r²SCAN-D4//ωB97X-D3(BJ) gives the gas-phase ion-pair formation e⁻ + RuCpEt(CO) → RuEt(CO)⁺ (rearranged) + Cp⁻ + e⁻ (remark: not checked against measurements; a ground state's spin is unsure) a 0 K thermochemical threshold energy of 9.23 eV.

PBE0-D3(BJ)//ωB97X-D3(BJ) predicts that the gas-phase ion-pair formation e⁻ + Si(iPr)Cl2 → Si(iPr)Cl⁺ + Cl⁻ + e⁻ (remark: not checked against measurements) has a 0 K thermochemical threshold energy of 8.05 eV.

ωB97M-V//ωB97X-D3(BJ) predicts that the gas-phase dissociative electron attachment e⁻ + MoF5(SMe) → MoF4(SMe) + F⁻ (remark: not checked against measurements) has a 0 K thermochemical threshold energy of -0.44 eV.

PBE0-D3(BJ)//ωB97X-D3(BJ) predicts that the gas-phase dissociative electron attachment e⁻ + Nb(NtBu)H2 → Nb(NtBu)H + H⁻ (remark: not checked against measurements) has a 0 K thermochemical threshold energy of 2.25 eV.

ωB97M-V//ωB97X-D3(BJ) predicts that dissociative ionization of gaseous C3H6 into CH3CHCH + H⁺ + 2 e⁻ by electron impact (parent molecule: propene) has a 0 K thermochemical threshold energy of 18.19 eV.

B2GP-PLYP-D3(BJ)//ωB97X-D3(BJ) predicts that the gas-phase ion-pair formation e⁻ + Ir(thd)(CO) → Ir(CO)⁻ + thd⁺ (rearranged) + e⁻ (thd: 2,2,6,6-tetramethyl-3,5-heptanedionato) (remark: not checked against measurements) has a 0 K thermochemical threshold energy of 8.32 eV.

CCSD(T)//ωB97X-D3(BJ) gives the gas-phase dissociative electron attachment e⁻ + SiHEt2 → SiEt2 + H⁻ (remark: not checked against measurements) a 0 K thermochemical threshold energy of 2.06 eV.

CCSD(T)//ωB97X-D3(BJ) gives dissociative ionization of gaseous SO2Br into SO2 + Br⁺ + 2 e⁻ by electron impact (remark: not checked against measurements) a 0 K thermochemical threshold energy of 11.57 eV.

PBE0-D3(BJ)//ωB97X-D3(BJ) gives the reaction MoF3(g) + e⁻ → MoF2⁺(g) + F⁻(g) + e⁻ (remark: not checked against measurements) a 0 K thermochemical threshold energy of 10.89 eV.

r²SCAN-D4//ωB97X-D3(BJ) gives the ionizing collision of an electron with a free MoCl molecule yielding Mo + Cl⁺ + 2e (remark: not checked against measurements) a 0 K thermochemical threshold energy of 16.80 eV.

ωB97M-V//ωB97X-D3(BJ) gives the gas-phase dissociative electron attachment e⁻ + MoF6 → MoF5 + F⁻ (remark: not checked against measurements) a 0 K thermochemical threshold energy of 0.21 eV.

B2GP-PLYP-D3(BJ)//ωB97X-D3(BJ) predicts that the reaction InHF2(g) + e⁻ → InF2⁺(g) + H⁻(g) + e⁻ (remark: not checked against measurements) has a 0 K thermochemical threshold energy of 11.36 eV.